| Formula | Space group | Functional | Atomic volume [Å3/atom] |
|---|---|---|---|
| CNTi2V2 | Imm2 | r2SCAN | 12 |